DFT results

Formula, Case, Method, Remark, C_Q(¹⁷O) [MHz], Electric-field-gradient (EFG) asymmetry η
InGaZnO4 quenched into the amorphous state at 270 K ps⁻¹, "O atom (of a hydroxyl; neighbours Ga at 1.95 Å (which has 4 O), In at 2.29 Å (6 O); H at 0.974 Å; 0.97 Å from the defect) at interstitial H (charge -1; as a hydroxyl; nearest metals Ga at 2.4 Å, In at 2.5 Å, Zn at 2.6 Å, In at 2.7 Å and Zn at 2.7 Å)", LAK on r2SCAN geometries, "such values missed their lab check; a learned potential made the glass; it may ionize in a larger cell; metals trap two of the electrons, and in HSE06 such forms are almost never as stable as charge +1; includes a lasting rearrangement of the glass", -6.17, 0.53